Computed values

monoclinic MgNi2O4 (Cm) by r2SCAN+U → electron effective mass at 7° from [101] 1.0 m0, electron effective mass at 13° from [10−1] 1.1 m0, effective electron mass in the b direction 1.2 m0
hexagonal barium difluoride (BaF2) (P-62m) by r²SCAN → m_n* parallel to the (001) plane 0.88 m0, electron effective mass along c 0.40 m0
monoclinic K2BaThSe4 (P2/m) by r2SCAN+rVV10 → effective electron mass in the b direction 0.51 m0, [101]-direction electron mass 0.68 m0, [10−1]-direction electron mass 2.7 m0
tetragonal KLiMgS2 (I-4m2) by r²SCAN → m_n* parallel to the (001) plane 0.31 m0, electron effective mass along c 0.38 m0
trigonal RbLiPbF6 (P-31c) by r²SCAN → m_n* parallel to the (001) plane 1.1 m0, electron effective mass along c 1.7 m0
FrLa2AgS4 (Cmcm) by r2SCAN+rVV10 → electron effective mass along the a axis 0.47 m0, effective electron mass in the b direction 1.2 m0, electron effective mass along c 2.7 m0
orthorhombic SbAsS3 (Pnma) by r2SCAN+rVV10 → effective electron mass in the b direction 0.23 m0, electron effective mass along c 0.62 m0, electron effective mass along the a axis 0.65 m0
orthorhombic K2AgTaS4 (Fddd) by r2SCAN+rVV10 → electron effective mass along the a axis 1.6 m0, electron effective mass along c 2.0 m0, effective electron mass in the b direction 3.4 m0